With r²SCAN, we obtain for a Zn atom (bonded to 4 O; to 5 O without the defect; 2.51 Å from the defect) at an O vacancy (charge 0; the missing O was bonded to 2 Ga and 3 Zn; nearest metals Zn at 1.7 Å, Ga at 1.7 Å, Ga at 2.3 Å, Zn at 2.4 Å and Zn at 2.5 Å) in underdense amorphous InGaZnO₄ of density 5.53 g/cm³ (remark: such values missed their lab check; a learned potential made the glass) a nuclear quadrupole coupling constant C_Q of ⁶⁷Zn of 15.2 MHz and an asymmetry parameter of the nuclear quadrupole interaction of 0.56.